Task: estimate the r²SCAN ΔSCF result for the vacancy-Ag pair (Vac_Te–Ag_Cd) in cubic cadmium telluride (charge +1, atom: Ag with 3 Te at 2.71 Å, part of the defect) (remark: such values missed their lab check, which had only other elements).
Answer: core-level Ag 3d binding-energy shift (relative to Ag on Cd's site at charge -1) 0.83 eV, initial-state part of the Ag 3d shift (relative to Ag on Cd's site at charge -1) 0.69 eV and final-state (screening) part of the Ag 3d shift (relative to Ag on Cd's site at charge -1) 0.14 eV

Q: What does r²SCAN ΔSCF give for Ag on Zn's site next to In on Zn's site in wurtzite ZnO in P63mc (charge 0, atom: Ag with 4 O at 2.25 to 2.37 Å, part of the defect) (remark: such values missed their lab check, which had only other elements)?
A: The core-level Ag 3d binding-energy shift (relative to Ag on Zn's site at charge -1) is 0.49 eV, the initial-state part of the Ag 3d shift (relative to Ag on Zn's site at charge -1) is 0.52 eV and the final-state (screening) part of the Ag 3d shift (relative to Ag on Zn's site at charge -1) is -0.03 eV.